Ir deposition on the Ir(111) substrate by thermal ALD with Ir(acetylacetonate)(CO)2, O2 and NH3 dosed in that order, doses: 10 Pa for 2 s then 100 Pa for 10 s then 100 Pa for 10 s, with 5 s purges, acac: acetylacetonate
functional: a mean-field microkinetic model on r²SCAN+rVV10//rev-vdW-DF2 (worse than guessing on published processes)
remark: this model missed its lab check; the model has no sink for the precursor's carbon, so any that stays limits growth; no growth of Ir, with solid C favoured; that may be false, as this functional puts deposition too far uphill; not yet steady
net GPC (Ir, 100 °C): 0.00 atoms/nm²